DFT results

ordered In₀.₂₅Al₀.₇₅P (P-43m, No. 215), ruthenium replacing aluminum, ordered phase of the alloy by r2SCAN meta-GGA (remark: this charge state isn't settled) -> ruthenium Bader net charge at a total defect charge of -1 0.20 e, ruthenium Bader net charge at a total defect charge of -2 0.13 e